PET-OMat-S (machine-learned potential) gives a substitutional lithium impurity at the silver site in AgAl7 (Fm-3m, No. 225) (1 out of 4) a substitution energy of -0.34 eV. PBEsol gives a substitutional hafnium impurity at the lanthanum site (site 1 of 2) in La6PtSe5 (C2/m, No. 12) (1 out of 18) a substitution energy of 2.28 eV. mBEEF gives a substitutional sodium impurity at the tantalum site in wolframite-type gallium tantalate (1 out of 8) (remark: doubtful: it includes the strain energy of another functional's geometry) a substitution energy of 12.17 eV. PET-OMat-S (machine-learned potential) predicts that a substitutional platinum impurity at the iron site (15-fold site) in Fe5Si3 (P6_3/mcm, No. 193) (1 out of 20) has a substitution energy of -0.31 eV. HSE06 predicts that a substitutional zinc impurity at the copper site (next to 10 Co and 2 Cu) in Co3Cu2 (Cm, No. 8) (1 out of 12) (remark: doubtful: it includes the strain energy of another functional's geometry) has a substitution energy of -0.43 eV. r2SCAN+SOC predicts that Ba substituting for Sr (site 1 of 2) in LiSr3Ru2O9 (P-3) (1 in 9) (remark: doubtful: it includes the strain energy of another functional's geometry) has a substitution energy of 0.09 eV. LDA gives a substitutional iodine impurity at the sulfur site (site 3 of 4) in RbNbS3 (Cm, No. 8) (1 out of 18) (remark: doubtful: it includes the strain energy of another functional's geometry) a substitution energy of -0.08 eV. SevenNet-l3i5 (machine-learned potential) predicts that Co substituting for Li in K2LiSb (Cmcm) (1 in 8) has a substitution energy of 1.85 eV.